compound; symmetry; method; birefringence Δn at 589 nm for a photon energy below the direct gap; sub-direct-gap refractive index n(589 nm)
CaNb2O4; Pbcm; r²SCAN with independent particles and HSE06's gap, at 589 nm; 1.289; 3.10
YSiHBrF3; Cmcm; r²SCAN with independent particles and HSE06's gap, at 589 nm; 0.330; 1.71
S3SiY; R-3; r²SCAN with independent particles and HSE06's gap, at 589 nm; 0.323; 2.48
HfO12Ti5; Cmmm; r²SCAN with independent particles and HSE06's gap, at 589 nm; 0.206; 2.47
Ba4O6Zr; R-3c; r²SCAN with independent particles and HSE06's gap, at 589 nm; 0.036; 2.01
Nb2O8Tl4Zn; C2/m; r²SCAN with independent particles and HSE06's gap, at 589 nm; 0.027; 2.21
AsGeH; P3m1; r²SCAN+rVV10 with independent particles and HSE06's gap, at 589 nm; 0.769; 3.00
GaO (gallium monoxide); Pnnm; r²SCAN with independent particles and HSE06's gap, at 589 nm; 0.234; 2.07
K2MgTe2; Ibam; r²SCAN+rVV10 with independent particles and HSE06's gap, at 589 nm; 0.048; 2.20
Hg2WO4 (mercurous tungstate); P21/c; r²SCAN with independent particles and HSE06's gap, at 589 nm; 0.608; 2.40
Br9MgRb3Ti; P6322; r²SCAN with independent particles and HSE06's gap, at 589 nm; 0.018; 2.02
Br4F10H4Si3Y4; P-1; r²SCAN with independent particles and HSE06's gap, at 589 nm; 0.355; 1.87